- β-MnO2 (P42/mnm): HSE06 bulk modulus K at the HSE06 level 263 GPa, G_HSE06 142 GPa, E (HSE06) 360 GPa [measured: bulk modulus = 260 GPa (pyrolusite, isothermal)]
- CoF3 (C2/c, #15): r2SCAN+U E_f -2.13 eV/atom [measured: CoF3 (R-3c): formation enthalpy = -790 kJ/mol (298 K)]
- CuCoInO4 (P4122, #91): r2SCAN+U E_f -1.29 eV/atom
- SrS3O9 (C2, #5): HSE06 calculated lowest direct bandgap 4.33 eV, density 2.33 g/cm³, formation energy with respect to competing phases 4 meV atom⁻¹